Calculated properties

| formula | symmetry | method | formation energy [eV/atom] |
|---|---|---|---|
| Ta₂O₃Cl₄ | C2/m | r2SCAN+rVV10 | -2.33 |